Computed values

gas-phase reaction SeCl(SMe) → SeCl + SMe
functional: PBE0-D3(BJ)
d_reactant(Se-S), leaving ligand: 2.130 Å
total bond order to the leaving ligand (Wiberg-Mayer analysis): 1.13
relaxed force constant of the dissociating bond: 252 N/m
net charge on the dissociating ligand in the undissociated reactant from Bader analysis: -0.03 e
electronic bond dissociation energy without fragment relaxation: 268 kJ mol⁻¹